DFT results

Calculations on ordered Cu2Zn0.5Cd0.5SnS4 (space group C2) with PET-MAD-S 1.6 (machine-learned potential) yield a transverse speed of sound in a polycrystal of 2.342 km/s and an elastic Debye temperature of 285.7 K.
Calculations on Ta at the Ca position in CaPd2Sb (space group Pnma) (on 1 of 8 sublattice sites) with DFT-HSE06 (remark: doubtful: it includes the strain energy of another functional's geometry) yield a substitution energy of 3.2 eV.
Calculations on the Hf2ZrCo3(110) surface (space group P4/mmm) (4.4 Å slab) with DFT-PBEsol yield a work function of 3.8 eV.
Calculations on a neutral O vacancy in Sr2TiOsO6 (space group Fm-3m) (supercell of 40 atoms) with DFT-HSE06 (remark: doubtful: the run may have ended in a false, metastable or unconverged electronic or spin state) yield a density of states within about 0.4 eV of the Fermi level of 0.357 states/eV per atom.
With DFT-HSE06, we obtain for the Sr2Zr3O8(110) surface (space group C2/m) (5.6 Å slab) a calculated band gap of 4.9 eV.
With DFT (LDA), we obtain for Cd8PS5Te2 (space group P-42m) (far configuration) a calculated widest gap near the Fermi level of 0.429 eV and a calculated gap between filled and empty levels of 0.000 eV.
With BEEF-vdW, we obtain for Mg4Cd4S2AsTe5 (space group P1) (near configuration) a calculated widest gap near the Fermi level of 1.060 eV and a calculated gap between filled and empty levels of 1.060 eV.
Calculations on Sc3Ir2NiSn3 (space group P-62m) with DFT-r2SCAN yield a formation energy of -0.8 eV/atom.